DFT results

| Compound | Symmetry | System | Method | Remark | Result |
|---|---|---|---|---|---|
| tungsten interstitial in amorphous HfO2 | - | charge +4, Fermi level at mid-gap, mean over cells' lowest sites | PBEsol on r2SCAN geometries | not checked against measurements; a learned potential made the glass; this method may prefer other sites | formation energy in the W-rich limit (bulk W reference) 1.47 eV; formation energy with μ_W set to the energy of an isolated W atom -7.67 eV |
| extra Ni atom in amorphous SiOₓ with x = 1.75 | - | charge +2, Fermi level at mid-gap, mean over cells' lowest sites | r2SCAN+rVV10 on r2SCAN geometries | not checked against measurements; the glass is a bond-switching model | formation energy in the Ni-rich limit (bulk Ni reference) 5.33 eV; formation energy with μ_Ni set to the energy of an isolated Ni atom 0.49 eV |
| niobium disilicide (NbSi2) | P6222, No. 180 | Hf on the Nb site | DFT-r2SCAN | not checked against measurements | defect formation energy of dissolved Hf, chemical potentials fixed by bulk Hf and bulk Nb 0.21 eV |
| amorphous phase of Ta2O5 | - | one Ne atom, at one cell's lowest site, centred 2.82 Å from the nearest atom of the undisturbed glass, closest contact Ne to O 2.83 Å | r2SCAN+rVV10 | not checked against measurements; a learned potential made the glass | insertion energy (from the gas phase, negative when bound) -0.14 eV; zero-point energy correction to the solution energy 0.02 eV |
| purple plague (AuAl2) | Fm-3m, No. 225 | S bound to the Al vacancy, S next to 4 Au and 6 Al, including the vacancy's formation, S taken from S2 gas, removed Al referred to the pure element | PBEsol on rescaled r2SCAN geometries | not checked against measurements | solution energy E_sol excluding zero-point energy 0.72 eV; solution energy including r2SCAN zero-point energy 0.73 eV |
| Ni3Si | Pm-3m | Cr on Ni's site | RPBE on r2SCAN geometries | not checked against measurements | defect formation energy of dissolved Cr, chemical potentials fixed by bulk Cr and bulk Ni 0.77 eV |
| Ni2Si | Pnma | Sc on Ni's site, the lowest of the inequivalent sites | optB86b-vdW on r2SCAN geometries | not checked against measurements | defect formation energy of dissolved Sc, chemical potentials fixed by bulk Sc and bulk Ni 0.33 eV |
| RuTi | Pm-3m | Ga on Ru's site | optB86b-vdW on r2SCAN geometries | not checked against measurements | defect formation energy of dissolved Ga, chemical potentials fixed by bulk Ga and bulk Ru 0.99 eV |
| nickel disilicide (NiSi2) | Fm-3m, No. 225 | Al on the Ni site, rich limits set by the pure elements or spontaneous vacancies, ignoring other compounds | DFT-r2SCAN | not checked against measurements | heat of solution of bulk aluminum at the Ni-rich limit 2.40 eV; heat of solution of bulk aluminum at the Si-rich limit 2.06 eV |
| tantalum carbide (TaC) | Fm-3m, No. 225 | interstitial Br, most stable site, Br takes a site of C and pushes that atom out, Br next to 6 C and 6 Ta, host C displaced off the lattice sites, Br taken from Br2 gas | r2SCAN+rVV10 on rescaled r2SCAN geometries | not checked against measurements; the small cell strains the interstitial, raising its energy | solution energy E_sol excluding zero-point energy 10.33 eV; solution energy including r2SCAN zero-point energy 10.36 eV |
| amorphous phase of Hf2Si2O5N2 | - | one triplet O2 molecule, at one cell's lowest site, centred 2.35 Å from the nearest atom of the undisturbed glass, closest contact O to Hf 2.07 Å | PBE0-D3(BJ) on r2SCAN+rVV10 geometries | not checked against measurements; a learned potential made the glass; the search can miss sites where the gas takes an electron or reacts; the gas is partly an ion, which semilocal DFT favours; some of the gas's spin passes to the glass | insertion energy (from the gas phase, negative when bound) 0.60 eV |